Calculated properties

* rock salt AlAs: revTPSS density of states within about 0.2 eV of the Fermi level 0.377 states/eV per atom, mean Fermi velocity 7.494 10⁵ m/s, energy relative to the wurtzite structure 198.9 meV/atom
* TaCr$_{3}$Si$_{4}$ (R3), uniaxial ε_[0001] = +3%, ε$_{⊥}$ = 0: DFT-PBE density of states within about 0.2 eV of the Fermi level 0.914 states/eV per atom
* PdAuSn$_{8}$ (C222): DFT-PBE density of states within about 0.2 eV of the Fermi level 0.422 states/eV per atom
* ZrNbTa$_{2}$Si$_{2}$ (Amm2), 6 GPa: RPBE density of states within about 0.2 eV of the Fermi level 0.685 states/eV per atom
* MoB$_{4}$ (Immm): DFT-PBEsol density of states within about 0.2 eV of the Fermi level 0.080 states/eV per atom
* HfVSe$_{4}$ (P2/m), (100) in-plane biaxial strain of +0.75%: PBE+D3(BJ) (remark: doubtful: the average over energy may be far from the value at the Fermi level itself, and can even change the other way) density of states within about 0.2 eV of the Fermi level 0.465 states/eV per atom, spin polarisation near the Fermi level 73.99 %
* AuCdSb (F-43m), under uniaxial strain of +2.4% in the [001] direction: r²SCAN+D3(BJ) density of states within about 0.2 eV of the Fermi level 0.268 states/eV per atom, mean Fermi velocity 8.891 10⁵ m/s
* Ag$_{2}$PbGeO$_{4}$ (P-3m1): PBE+D3(BJ) density of states within about 0.2 eV of the Fermi level 0.368 states/eV per atom
* ThOs2B2 (Fddd): DFT-PBEsol density of states within about 0.2 eV of the Fermi level 0.312 states/eV per atom
* SrSc$_{2}$NbO$_{6}$ (R32): DFT-PBEsol density of states within about 0.2 eV of the Fermi level 0.471 states/eV per atom
* Sb (P6$_{3}$/mmc): DFT (LDA) density of states within about 0.2 eV of the Fermi level 0.672 states/eV per atom, mean Fermi velocity 11.05 10⁵ m/s
* AgAuPb$_{4}$ (I422): DFT-PBEsol density of states within about 0.2 eV of the Fermi level 0.383 states/eV per atom
* Ta$_{2}$W$_{2}$Mo (Fmm2): DFT-PBEsol density of states within about 0.2 eV of the Fermi level 0.550 states/eV per atom
* HNiO$_{2}$ (Cmcm): DFT-PBEsol density of states within about 0.2 eV of the Fermi level 0.315 states/eV per atom
* Co$_{5}$PdNi (Cm), (001) in-plane biaxial strain of -1%: DFT-PBE density of states within about 0.2 eV of the Fermi level 1.113 states/eV per atom, spin polarisation near the Fermi level -73.82 %, largest spin moment on one atom 1.777 μB, energy relative to the unstrained cell 2.121 meV/atom, mean in-plane stress, positive in tension -2.905 GPa
* ZnAl$_{2}$GeO$_{6}$ (P-6m2), 1.5 GPa: DFT (LDA) density of states within about 0.2 eV of the Fermi level 0.078 states/eV per atom
* InBNP (P3m1): DFT (LDA) density of states within about 0.2 eV of the Fermi level 0.357 states/eV per atom
* Ru$_{2}$VN$_{3}$ (P-6): optB88-vdW density of states within about 0.2 eV of the Fermi level 0.885 states/eV per atom
* BiTaSe$_{4}$ (P-6m2), (0001) in-plane biaxial strain of +1.5%: PBE+D3(BJ) density of states within about 0.2 eV of the Fermi level 0.767 states/eV per atom, energy relative to the unstrained cell 3.939 meV/atom, mean in-plane stress, positive in tension 1.758 GPa
* ordered Si$_{0.5}$Ge$_{0.375}$Sn$_{0.125}$ (P3m1): DFT-PBE density of states within about 0.2 eV of the Fermi level 0.063 states/eV per atom
* Rb2AuInI6 (Fm-3m): DFT (LDA) density of states within about 0.2 eV of the Fermi level 0.220 states/eV per atom
* SnSi2Ge3 (P3m1): DFT-PBEsol density of states within about 0.2 eV of the Fermi level 0.023 states/eV per atom
* CuGe$_{2}$SnO$_{5}$ (P3m1), under uniaxial strain of +0.75% in the [1-100] direction: DFT (LDA) density of states within about 0.2 eV of the Fermi level 0.285 states/eV per atom
* Co3PdSi4 (R3), +1% uniaxial strain along [0001]: DFT (r2SCAN) density of states within about 0.2 eV of the Fermi level 0.414 states/eV per atom, energy relative to the unstrained cell 0.964 meV/atom, uniaxial stress, positive in tension 2.587 GPa
* HfVN$_{2}$ (P-6m2), (0001) in-plane biaxial strain of +2.4%: DFT (LDA) density of states within about 0.2 eV of the Fermi level 0.559 states/eV per atom, mean Fermi velocity 3.138 10⁵ m/s, energy relative to the unstrained cell 20.91 meV/atom, mean in-plane stress, positive in tension 13.50 GPa
* TaC (P-6m2), lattice fixed to that of TaN: DFT-PBEsol density of states within about 0.2 eV of the Fermi level 0.753 states/eV per atom, mean Fermi velocity 4.020 10⁵ m/s
* AgBSi (P6$_{3}$/mmc): BLYP (remark: doubtful: it relaxed to a cell whose proportions differ from the given one's by over 8%) density of states within about 0.2 eV of the Fermi level 0.213 states/eV per atom
* PtNiSi$_{2}$ (Pmn2$_{1}$), (100) in-plane biaxial strain of +1.6%: DFT (r2SCAN) density of states within about 0.2 eV of the Fermi level 0.298 states/eV per atom
* Ti$_{4}$CN$_{3}$ (Cmmm), (100) in-plane biaxial strain of -0.5%: AM05 density of states within about 0.2 eV of the Fermi level 0.345 states/eV per atom, energy relative to the unstrained cell 0.830 meV/atom, mean in-plane stress, positive in tension -3.145 GPa
* Cu: AM05 density of states within about 0.2 eV of the Fermi level 0.296 states/eV per atom, mean Fermi velocity 10.99 10⁵ m/s, shear modulus (Hill average) 59.99 GPa, Young's modulus (Hill average) 160.3 GPa, elastic constant C11 202.8 GPa, elastic constant C12 142.5 GPa [experimental value: shear modulus = 44.1 GPa (fcc, polycrystal, annealed bar), Young's modulus = 124 GPa (fcc), C11 = 176 GPa (single crystal, 0 K), C12 = 121 GPa (single crystal, 300 K)]
* BiFeO$_{3}$ (R3m), 12 GPa: DFT-PBEsol density of states within about 0.2 eV of the Fermi level 0.550 states/eV per atom, spin polarisation near the Fermi level -68.97 %, largest spin moment on one atom 2.330 μB [experimental value: BiFeO3 (perovskite, R3c) at ambient pressure: ordered moment = 3.7 μB (for Fe, neutron diffraction)]
* Zn$_{3}$P$_{2}$ (Pn-3m), 8 GPa: DFT (r2SCAN) density of states within about 0.2 eV of the Fermi level 0.081 states/eV per atom